Calculated properties

[r2SCAN with the gap of HSE06, with independent particles] K2Hg3Ge2Se8 (Aea2): extinction coefficient k of the film at 532 nm = 0.00, n_film(532 nm) = 2.77
[r2SCAN with the gap of HSE06, with independent particles] BiScO3 (R3c): extinction coefficient k of the film at 532 nm = 0.00, n_film(532 nm) = 2.38
[r2SCAN with the gap of HSE06, with independent particles] MgCd7O8 (P3m1): extinction coefficient k of the film at 532 nm = 0.48, n_film(532 nm) = 2.13
[r2SCAN with the gap of HSE06, with independent particles] KNaTeO3 (P-3): extinction coefficient k of the film at 532 nm = 0.00, n_film(532 nm) = 1.76